DFT results

Compound & Space group & System & Method & Remark & VBM depth below vacuum [eV] \\
\hline
Mg2Ge2As3P(30-1) & C2 & - & r²SCAN+rVV10 & - & 5.32 \\
orthorhombic LaTiO3 & Pnma & (001) surface & r²SCAN+rVV10 & - & 2.76 \\
MgVO3(111) & Cmcm & - & r2SCAN & - & 4.45 \\
Ba2MgSi2O7 & P-421m & (101) surface & r2SCAN & - & 5.23 \\
LiMg2InTe4(102) & I-42m & - & r²SCAN+rVV10 & - & 5.67 \\
CsPrMnTe3 & Cmcm & (010) surface & r²SCAN+rVV10 & 4f levels left out & 3.38 \\
SrSnI4 & C2/m & (100) surface & r2SCAN & - & 6.26 \\
BaRu2O6(10-11) & P-31m & - & r2SCAN & - & 5.38 \\
CuAlSeS(010) & Cc & - & r2SCAN & - & 5.56 \\
osmium diselenide(100) & Pa-3 & - & r2SCAN & - & 4.96 \\
Bi2OF4(110) & C2/c & - & r²SCAN+rVV10 & - & 7.26 \\
Bi3ScO6 & R-3 & (11-20) surface & r²SCAN+rVV10 & - & 4.69 \\